compound & symmetry & theory & result & measured \\
\hline
Pd$_5$ZnS & P4/mmm & DFT (r2SCAN) & D$_{calc}$ 10.02 g/cm³; energy relative to the most stable decomposition products 5 meV per atom; E$_{coh}$ 3.92 eV/atom; total density of states (TDOS) at E$_F$ 0.31 per eV per atom & - \\
Tl$_2$AgInSb$_2$Te$_2$Se$_4$ & P$\bar{3}$m1 & DFT (r2SCAN) & D$_{calc}$ 7.08 g/cm³; energy relative to the most stable decomposition products 32 meV per atom; E$_{coh}$ 2.80 eV/atom & - \\
LuScPdB3C3Bi & R3 & DFT (r2SCAN) & D$_{calc}$ 6.96 g/cm³; energy relative to the most stable decomposition products 114 meV per atom; E$_{coh}$ 6.08 eV/atom & - \\
BaAgScTe$_3$ & Cmcm & DFT (r2SCAN) & D$_{calc}$ 6.01 g/cm³; energy relative to the most stable decomposition products 24 meV per atom; E$_{coh}$ 3.97 eV/atom & - \\
Al$_2$Si$_4$O$_{10}$(O$_2$) & P$\bar{1}$ & r²SCAN+rVV10 & D$_{calc}$ 2.77 g/cm³; energy relative to the most stable decomposition products 82 meV per atom; E$_{coh}$ 6.29 eV/atom & - \\
Sb$_2$TeSe$_2$ & R3m & r²SCAN+rVV10 & D$_{calc}$ 6.03 g/cm³; energy relative to the most stable decomposition products 10 meV per atom; E$_{coh}$ 2.91 eV/atom & - \\
Hf3ZrB4 & Pm & DFT (r2SCAN) & D$_{calc}$ 10.64 g/cm³; E$_{coh}$ 6.99 eV/atom; total density of states (TDOS) at E$_F$ 0.40 per eV per atom & - \\
KGaAs$_4$ & Pnma & DFT (r2SCAN) & D$_{calc}$ 4.38 g/cm³; energy relative to the most stable decomposition products 1 meV per atom; E$_{coh}$ 2.93 eV/atom & - \\
Hg3Zn3Se2S4 & P-4m2 & DFT (r2SCAN) & D$_{calc}$ 6.34 g/cm³; energy relative to the most stable decomposition products 60 meV per atom; E$_{coh}$ 2.45 eV/atom & - \\
AgCu2VSe4 & P-42m & DFT (r2SCAN) & D$_{calc}$ 5.21 g/cm³; energy relative to the most stable decomposition products -6 meV per atom; E$_{coh}$ 3.70 eV/atom & - \\
Ba$_3$Y$_2$O$_6$ & I4/mmm & DFT (r2SCAN) & D$_{calc}$ 5.54 g/cm³; energy relative to the most stable decomposition products 48 meV per atom; E$_{coh}$ 6.09 eV/atom & - \\
Dy$_{10}$Se$_{11}$S$_3$ & P2/m & r²SCAN+rVV10 & D$_{calc}$ 7.23 g/cm³; energy relative to the most stable decomposition products 11 meV per atom; total density of states (TDOS) at E$_F$ 0.12 per eV per atom & - \\
Ti3Cu2O & P4132 & DFT (r2SCAN) & D$_{calc}$ 6.32 g/cm³; energy relative to the most stable decomposition products 38 meV per atom; E$_{coh}$ 5.14 eV/atom; total density of states (TDOS) at E$_F$ 0.67 per eV per atom & - \\
monoclinic CuNb$_2$O$_6$ & - & r²SCAN+U & D$_{calc}$ 5.57 g/cm³; energy relative to the most stable decomposition products -8 meV per atom & CuNb2O6 (phase not stated): density = 5.6 g/cm³ \\
BeAu2SiSe4 & I-4 & DFT (r2SCAN) & D$_{calc}$ 7.04 g/cm³; energy relative to the most stable decomposition products 153 meV per atom; E$_{coh}$ 3.49 eV/atom & - \\
LaYB$_4$C$_4$ & P4/mbm & DFT (r2SCAN) & D$_{calc}$ 4.86 g/cm³; energy relative to the most stable decomposition products -3 meV per atom; E$_{coh}$ 6.86 eV/atom; total density of states (TDOS) at E$_F$ 0.17 per eV per atom & - \\